[r2SCAN] Hf5N8Sc2Zr [No. 139]: volume = 11.5 Å³ per atom
[MACE-MPA-0+D3(BJ) (machine-learned potential)] LuO2P2YZn2 [No. 10]: volume = 16.0 Å³ per atom